LaZnIn3 (I-4m2)
functional: r²SCAN
width of hyperbolic range: 0.00 eV
mean interband ε2 from 800 to 2500 nm: 41

Sn₂Pd₂Mg₂Sr (R3̄m, rhombohedral)
functional: r²SCAN
width of hyperbolic range: 0.00 eV
mean interband ε2 from 800 to 2500 nm: 30

Zr2B (Cmcm)
functional: r²SCAN
width of hyperbolic range: 0.00 eV
mean interband ε2 from 800 to 2500 nm: 42

Pt₂IrCoLa₆ (R3, rhombohedral)
functional: r²SCAN
width of hyperbolic range: 0.00 eV
mean interband ε2 from 800 to 2500 nm: 38

Ga₄Cu₃IrCa₂ (P4̄m2, tetragonal)
functional: r²SCAN
width of hyperbolic range: 0.00 eV
mean interband ε2 from 800 to 2500 nm: 46

Ga₄Cu₄Ba (I4/m, tetragonal)
functional: r²SCAN
width of hyperbolic range: 0.00 eV
mean interband ε2 from 800 to 2500 nm: 45

CuAu3Zn4 (R-3m)
functional: r²SCAN
width of hyperbolic range: 0.00 eV
mean interband ε2 from 800 to 2500 nm: 16

PtRh₂Mg₈ (C2/m, monoclinic)
functional: r²SCAN
width of hyperbolic range: 0.00 eV
mean interband ε2 from 800 to 2500 nm: 38

Mg₃Ca₄ (P6/mmm, hexagonal)
functional: r²SCAN
width of hyperbolic range: 0.00 eV
mean interband ε2 from 800 to 2500 nm: 22

Al₂NiSi (P3̄m1, trigonal)
functional: r²SCAN
width of hyperbolic range: 0.00 eV
mean interband ε2 from 800 to 2500 nm: 19

HfTiP2 (P-6m2)
functional: r²SCAN
width of hyperbolic range: 0.00 eV
mean interband ε2 from 800 to 2500 nm: 37

AuCuLa₂ (Amm2, orthorhombic)
functional: r²SCAN
width of hyperbolic range: 0.00 eV
mean interband ε2 from 800 to 2500 nm: 43